Computed values

| Formula | Case | Functional | Remark | Result |
|---|---|---|---|---|
| multilayer WS2 with 5 layers in AbA–BcB–CaC–AbA–BcB registry | anion positions in capital letters, lowest atomic plane first | rev-vdW-DF2 | not checked against measurements | mean on-site electrostatic potential of layer 2 with respect to that of layer 1 (layers labeled from the bottom) -52.2 mV; mean on-site electrostatic potential of layer 3 with respect to that of layer 2 (layers labeled from the bottom) -61.1 mV; mean on-site electrostatic potential of layer 4 with respect to that of layer 3 (layers labeled from the bottom) -61.2 mV; mean on-site electrostatic potential of layer 5 with respect to that of layer 4 (layers labeled from the bottom) -68.8 mV |
| 5-layer stack of WSe2 in AbA BcB CbC BcB AbA stacking | anion positions in capital letters, lowest atomic plane first | rev-vdW-DF2 | not checked against measurements | mean on-site electrostatic potential of layer 2 with respect to that of layer 1 (layers labeled from the bottom) -41.9 mV; mean on-site electrostatic potential of layer 3 with respect to that of layer 2 (layers labeled from the bottom) -1.0 mV; mean on-site electrostatic potential of layer 4 with respect to that of layer 3 (layers labeled from the bottom) 1.0 mV; mean on-site electrostatic potential of layer 5 with respect to that of layer 4 (layers labeled from the bottom) 41.9 mV |
| 5-layer stack of BN in Ab Bc Ca Ac Cb stacking | anion positions in capital letters, lowest atomic plane first | HSE06 on r²SCAN+rVV10 geometries | not checked against measurements | mean on-site electrostatic potential of layer 2 with respect to that of layer 1 (layers labeled from the bottom) 133.5 mV; mean on-site electrostatic potential of layer 3 with respect to that of layer 2 (layers labeled from the bottom) 117.7 mV; mean on-site electrostatic potential of layer 4 with respect to that of layer 3 (layers labeled from the bottom) 3.1 mV; mean on-site electrostatic potential of layer 5 with respect to that of layer 4 (layers labeled from the bottom) 89.9 mV |
| a 3-layer stack of MoS2 in AbA BcB AbA stacking | sites lettered from the bottom, anions in capitals | rev-vdW-DF2 | not checked against measurements | mean on-site electrostatic potential of layer 2 with respect to that of layer 1 (layers labeled from the bottom) -51.4 mV; mean on-site electrostatic potential of layer 3 with respect to that of layer 2 (layers labeled from the bottom) 51.4 mV |